MACE-MPA-0 (machine-learned potential) gives lanthanum ferrite (Pm-3m, cubic) a Hill shear modulus of 92.14 GPa, a Hill Young's modulus EH of 234.6 GPa, an elastic stiffness constant C11 of 292.8 GPa, an elastic stiffness constant C12 of 112.0 GPa, an elastic stiffness constant C44 of 93.33 GPa and a ν_VRH of 0.273. When LaFeO3 (Pnma) is measured, the Young's modulus is 213 GPa (ceramic).